| formula | symmetry | method | result |
|---|---|---|---|
| AgAuSn6 | R-3, No. 148 | r²SCAN | mean Bader charge (Ag) -0.39 e; mean Bader charge (Au) -0.88 e; mean Bader charge (Sn) 0.21 e |
| C12H10BiBr3N2 | P-1, No. 2 | r²SCAN+rVV10 | mean Bader charge (N) -1.36 e; mean Bader charge (H) 0.09 e; mean Bader charge (C) 0.16 e; mean Bader charge (Bi) 1.60 e; mean Bader charge (Br) -0.58 e |
| LaYNi2Ga2 | P-3m1, No. 164 | r²SCAN | mean Bader charge (La) 1.46 e; mean Bader charge (Y) 1.65 e; mean Bader charge (Ni) -0.93 e; mean Bader charge (Ga) -0.63 e |
| Ba2AgAu4In3 | P-4m2, No. 115 | r²SCAN | mean Bader charge (Ba) 1.35 e; mean Bader charge (Ag) -0.11 e; mean Bader charge (Au) -0.95 e; mean Bader charge (In) 0.40 e |
| Zn5Bi | P6/mmm, No. 191 | r²SCAN | mean Bader charge (Zn) -0.03 e; mean Bader charge (Bi) 0.13 e |
| C8H14K2O12 | P21/c, No. 14 | r²SCAN+rVV10 | mean Bader charge (K) 0.89 e; mean Bader charge (H) 0.47 e; mean Bader charge (C) 0.86 e; mean Bader charge (O) -1.27 e |
| Pb2Ga2S5 | Pbca, No. 61 | r²SCAN | mean Bader charge (Pb) 1.13 e; mean Bader charge (Ga) 1.32 e; mean Bader charge (S) -0.98 e |
| Mg2Ti7O15 | P21/m, No. 11 | r²SCAN+U | mean Bader charge (Mg) 1.77 e; mean Bader charge (Ti) 2.30 e; mean Bader charge (O) -1.31 e |
| Li4DyEr3S8 | R-3m, No. 166 | r²SCAN | mean Bader charge (Li) 0.91 e; mean Bader charge (Dy) 1.95 e; mean Bader charge (Er) 1.96 e; mean Bader charge (S) -1.43 e |
| Sc5Zr4 | I4/mmm, No. 139 | r²SCAN | mean Bader charge (Sc) 0.85 e; mean Bader charge (Zr) -0.99 e |
| Sr2MgCu4Si3 | P-4m2, No. 115 | r²SCAN | mean Bader charge (Sr) 1.34 e; mean Bader charge (Mg) 1.48 e; mean Bader charge (Cu) -0.59 e; mean Bader charge (Si) -0.61 e |
| ordered ZnGa0.5Al2.5 | Cmcm, No. 63 | r²SCAN | mean Bader charge (Zn) -0.45 e; mean Bader charge (Ga) -0.76 e; mean Bader charge (Al) 0.33 e |
| CaPt4Ga2 | P42/mnm, No. 136 | r²SCAN | mean Bader charge (Ca) 1.46 e; mean Bader charge (Pt) -0.69 e; mean Bader charge (Ga) 0.65 e |
| UBC | Cmcm, No. 63 | r²SCAN | mean Bader charge (U) 1.86 e; mean Bader charge (B) 0.10 e; mean Bader charge (C) -1.97 e |
| Mg2TiPt9 | P4/mmm, No. 123 | r²SCAN | mean Bader charge (Mg) 1.66 e; mean Bader charge (Ti) 1.70 e; mean Bader charge (Pt) -0.56 e |
| Tb5Br8 | C2/m, No. 12 | r²SCAN+rVV10 | mean Bader charge (Tb) 1.20 e; mean Bader charge (Br) -0.75 e |
| SrF4 | C2/m, No. 12 | r²SCAN | mean Bader charge (Sr) 1.75 e; mean Bader charge (F) -0.44 e |
| Ca4MgPt | F-43m, No. 216 | r²SCAN | mean Bader charge (Ca) 1.15 e; mean Bader charge (Mg) -1.66 e; mean Bader charge (Pt) -2.95 e |
| Ti4W2Ga3C3 | C2/c | r²SCAN | mean Bader charge (Ti) 1.50 e; mean Bader charge (W) 0.83 e; mean Bader charge (Ga) -0.69 e; mean Bader charge (C) -1.86 e |
| Y2AgIn2 | Amm2 | r²SCAN | mean Bader charge (Y) 1.50 e; mean Bader charge (Ag) -1.01 e; mean Bader charge (In) -1.00 e |
| ZrAl8C7 | R-3m, No. 166 | r²SCAN | mean Bader charge (Zr) 2.08 e; mean Bader charge (Al) 2.37 e; mean Bader charge (C) -3.00 e |
| La6ScSe8 | Fm-3m, No. 225 | r²SCAN+rVV10 | mean Bader charge (La) 1.62 e; mean Bader charge (Sc) 1.73 e; mean Bader charge (Se) -1.43 e |
| Ta4CuGe | P4/mcc, No. 124 | r²SCAN | mean Bader charge (Ta) 0.64 e; mean Bader charge (Cu) -1.27 e; mean Bader charge (Ge) -1.28 e |
| RbCaAlTe3 | Cmcm, No. 63 | r²SCAN+rVV10 | mean Bader charge (Rb) 0.81 e; mean Bader charge (Ca) 1.46 e; mean Bader charge (Al) 1.94 e; mean Bader charge (Te) -1.40 e |
| Ca2Pd3CuSb4 | P-4m2 | r²SCAN | mean Bader charge (Ca) 1.46 e; mean Bader charge (Pd) -0.75 e; mean Bader charge (Cu) -0.06 e; mean Bader charge (Sb) -0.16 e |
| Hf3Rh2Ga3 | P-62m, No. 189 | r²SCAN | mean Bader charge (Hf) 1.61 e; mean Bader charge (Rh) -1.66 e; mean Bader charge (Ga) -0.51 e |
| Zr2Cu3 | P4/nmm | r²SCAN | mean Bader charge (Zr) 1.14 e; mean Bader charge (Cu) -0.71 e |
| Pt2RhO6 | C2/m, No. 12 | r²SCAN+rVV10 | mean Bader charge (Pt) 1.63 e; mean Bader charge (Rh) 1.59 e; mean Bader charge (O) -0.81 e |
| C8H4CaO4 | P21/c, No. 14 | r²SCAN+rVV10 | mean Bader charge (Ca) 1.66 e; mean Bader charge (H) 0.06 e; mean Bader charge (C) 0.42 e; mean Bader charge (O) -1.31 e |
| SrIrGe | P-6m2, No. 187 | r²SCAN | mean Bader charge (Sr) 1.42 e; mean Bader charge (Ir) -1.35 e; mean Bader charge (Ge) -0.07 e |
| FeB-type ThSi | - | r²SCAN | mean Bader charge (Th) 1.33 e; mean Bader charge (Si) -1.33 e |
| NaSrAuSe2 | P2/c, No. 13 | r²SCAN+rVV10 | mean Bader charge (Na) 0.85 e; mean Bader charge (Sr) 1.53 e; mean Bader charge (Au) -0.26 e; mean Bader charge (Se) -1.06 e |